DFT results

orthorhombic CrYSi2 (space group Cmcm) was studied in r2SCAN + spin-orbit coupling, where its anisotropy constant K equals 0.095 MJ/m³ and its E_MCA equals 0.042 meV per magnetic atom.
monoclinic Pt5B2 (space group C2/c) was studied in DFT-r2SCAN, where its resistivity–mean free path product along the worst axis equals 13.5 ×10⁻¹⁶ Ω m².
tetragonal AuPdNb (space group I4mm) was studied in DFT-r2SCAN, where its Nb 4d contribution to N(E_F) in states per eV per Nb atom equals 1.29, its Pd 4d contribution to N(E_F) in states per eV per Pd atom equals 0.29 and its Au 5d contribution to N(E_F) in states per eV per Au atom equals 0.15.
Within r2SCAN shifted to the HSE06 gap, tetragonal CeCdAs2O8 (space group I-4m2) is found to have a long-wavelength refractive index of 1.99, an electronic part of the relative permittivity (ε_el) of 3.94, a refractive index at 589 nm of 2.08, a double refraction at long wavelengths of 0.115, a birefringence at 589 nm of 0.134 and a ν_d of 12.
Within r2SCAN shifted to the HSE06 gap, triclinic ZrF4 (space group P-1) is found to have a long-wavelength refractive index of 1.59, an electronic part of the relative permittivity (ε_el) of 2.54, a refractive index at 589 nm of 1.61, a double refraction at long wavelengths of 0.044, a birefringence at 589 nm of 0.045 and a ν_d of 74. In the lab, ZrF4 (phase not stated) shows a refractive index of 1.59 (monoclinic).
Within DFT-r2SCAN, orthorhombic PtDyGe (space group Pnma) is found to have a total DOS at the Fermi energy calculated with SOC of 0.40 per eV per atom.
monoclinic CuYS2 (space group P21/c) was studied in r2SCAN shifted to the HSE06 gap, where its long-wavelength refractive index equals 2.77, its electronic part of the relative permittivity (ε_el) equals 7.68, its refractive index at 589 nm equals 3.06, its double refraction at long wavelengths equals 0.084, its birefringence at 589 nm equals 0.153 and its photon energy hν at the 1 per micron onset of direct absorption equals 2.31 eV.
Within DFT-r2SCAN, tetragonal Cu5HfSc4 (space group P4/mmm) (remark: metallic, and in good metals electrons carry most of the heat) is found to have a Pugh's ductility index (B/G) of 2.27, a compressional wave velocity of 4.93 km/s, a shear wave velocity of 2.60 km/s, an average sound velocity of 2.90 km/s, a T_D of 337 K and a κ_L,min of 0.85 W m-1 K-1.
Zr3CuN (space group Cmcm) was studied in DFT-r2SCAN, where its minimum Zr–N interatomic distance equals 2.26 Å and its minimum Zr–Cu interatomic distance equals 2.73 Å.
Within DFT-r2SCAN, orthorhombic Ag2CoY3 (space group Cmmm) is found to have a ⟨V_Bader⟩(Y) of 16.8 Å^3, a ⟨V_Bader⟩(Co) of 25.7 Å^3 and a ⟨V_Bader⟩(Ag) of 29.3 Å^3.
Within DFT-r2SCAN, orthorhombic Rh3VMg2 (space group Cmmm) is found to have an average net Bader charge per Mg atom of 1.59 e, an average net Bader charge per V atom of 1.24 e and an average net Bader charge per Rh atom of -1.47 e.
Within DFT-r2SCAN, triclinic WYO4Br (space group P-1) is found to have a Br 4p orbital occupancy per atom of 5.5 and a normalized first moment of the occupied Br 4p projected density of states about the VBM of -1.24 eV.
AcNiPuO6 (space group P312) was studied in r2SCAN+U shifted to the HSE06 gap, where its computed absorption threshold measured from the band-gap energy equals 0.09 eV, its photon energy hν at the 10 per micron onset of direct absorption equals 2.90 eV, its linear absorption coefficient (direct transitions, 589 nm) equals 0.00 per μm and its limiting efficiency of a 0.5-micrometre-thick solar cell based on the direct absorption spectrum equals 7.6 %.
Within DFT-r2SCAN, monoclinic Ba2CaH6P4O16 (space group P21/c) is found to have a ⟨V_Bader⟩(Ba) of 24.4 Å^3, a ⟨V_Bader⟩(Ca) of 12.0 Å^3, a ⟨V_Bader⟩(H) of 1.3 Å^3, a ⟨V_Bader⟩(P) of 2.8 Å^3 and a ⟨V_Bader⟩(O) of 16.3 Å^3.
Within DFT-r2SCAN, HfZrCo2 (space group P4/mmm) is found to have a minimum Hf–Co interatomic distance of 2.76 Å and a minimum Zr–Co interatomic distance of 2.76 Å.
tetragonal Sn3Sc4La2O2 (space group I4/mmm) was studied in DFT-r2SCAN, where its DOS at E_F equals 0.33 per eV per atom.
tetragonal Al4NiY2Ge2 (space group I4/mmm) was studied in DFT-r2SCAN, where its R(450 nm) equals 50 %, its R(550 nm) equals 46 %, its R(633 nm) equals 48 % and its R(650 nm) equals 48 %.
Within DFT-r2SCAN, Ca3Ir2Ge4 (space group C2/m) is found to have a bulk modulus B of 77 GPa.
Within r2SCAN+U, trigonal IrNiNaF6 (space group P-31c) is found to have an effective mass of holes in the a–b plane of 32 m_e.
Ba3Pd2P2 (space group Immm) was studied in r2SCAN+rVV10, where its R(450 nm) equals 36 %, its R(550 nm) equals 41 %, its R(633 nm) equals 39 % and its R(650 nm) equals 38 %.
tetragonal ScY2Te2 (space group P4/mbm) was studied in r2SCAN+rVV10, where its Y 4d orbital occupancy per atom equals 2.4, its Y 4d-band center vs. E_F (occupied states) equals -2.53 eV, its Sc 3d orbital occupancy per atom equals 1.9, its Sc 3d-band center vs. E_F (occupied states) equals -1.24 eV, its Te 5s orbital occupancy per atom equals 1.6 and its Te 5s-band center vs. E_F (occupied states) equals -12.85 eV.
monoclinic In2Au6Ca (space group C2/m) was studied in DFT-r2SCAN, where its EFG V_zz (Ca) equals -1.75 ×10²¹ V/m², its η of the EFG at Ca equals 0.57, its modulus of the calcium nuclear quadrupole coupling e²Qq/h equals 1.72 MHz, its highest nuclear quadrupole resonance frequency of calcium equals 0.357 MHz, its EFG V_zz (In) equals 6.67 ×10²¹ V/m² and its η of the EFG at In equals 0.82.
Within r2SCAN+U, monoclinic SrFeBP2O10H2 (space group C2/c) is found to have a ⟨V_Bader⟩(Sr) of 16.4 Å^3, a ⟨V_Bader⟩(Fe) of 7.5 Å^3, a ⟨V_Bader⟩(H) of 1.5 Å^3, a ⟨V_Bader⟩(B) of 1.1 Å^3, a ⟨V_Bader⟩(P) of 2.8 Å^3 and a ⟨V_Bader⟩(O) of 14.7 Å^3.
rhombohedral Ir2NiSc4 (space group R-3m) was studied in DFT-r2SCAN, where its average net Bader charge per Sc atom equals 1.52 e, its average net Bader charge per Ni atom equals -0.93 e and its average net Bader charge per Ir atom equals -2.58 e.
monoclinic PaAcK2Te4 (space group P2/m) was studied in r2SCAN+rVV10, where its net spin moment equals 0.25 μB per atom.
trigonal Cu3Ba7H17 (space group P31c) was studied in DFT-r2SCAN, where its EFG V_zz (Cu) equals 0.53 ×10²¹ V/m², its η of the EFG at Cu equals 0.97, its modulus of the copper nuclear quadrupole coupling e²Qq/h equals 2.80 MHz and its highest nuclear quadrupole resonance frequency of copper equals 1.60 MHz.
Within DFT-r2SCAN, tetragonal Ir6RuNi (space group P4/mmm) is found to have a shear modulus μ of 210 GPa, a Young's modulus of elasticity of 524 GPa, a ν of 0.25, a density of 19.8 g/cm³, a K of 344 GPa and an A^U of 0.20.
AcPtH2 (space group R-3m) was studied in DFT-r2SCAN, where its EFG V_zz (Ac) equals 19.8 ×10²¹ V/m², its η of the EFG at Ac equals 0.00, its EFG V_zz (H) equals 0.98 ×10²¹ V/m², its η of the EFG at H equals 0.00, its modulus of the hydrogen nuclear quadrupole coupling e²Qq/h equals 0.068 MHz and its highest nuclear quadrupole resonance frequency of hydrogen equals 0.051 MHz.
Within r2SCAN+rVV10 shifted to the HSE06 gap, monoclinic PdCuBr6 (space group C2/m) is found to have a long-wavelength refractive index of 2.97, an electronic part of the relative permittivity (ε_el) of 8.84, a refractive index at 589 nm of 3.83, a double refraction at long wavelengths of 0.854, a birefringence at 589 nm of 2.144 and a photon energy hν at the 1 per micron onset of direct absorption of 1.54 eV.
rhombohedral Ga3Ir2Li3 (space group R3m) was studied in DFT-r2SCAN, where its imaginary dielectric function ε_2 (interband only) at 0.5 eV equals 127, its imaginary dielectric function ε_2 (interband only) at 0.75 eV equals 55, its imaginary dielectric function ε_2 (interband only) at 1 eV equals 33, its imaginary dielectric function ε_2 (interband only) at 1.25 eV equals 25, its imaginary dielectric function ε_2 (interband only) at 1.5 eV equals 17 and its imaginary dielectric function ε_2 (interband only) at 2 eV equals 11.
Within DFT-r2SCAN, orthorhombic ordered Cd0.5Zn0.5S (space group Pmn21) is found to have a bulk modulus B of 68 GPa.
monoclinic Zr2BaO5 (space group C2/m) was studied in DFT-r2SCAN, where its bulk modulus B equals 126 GPa.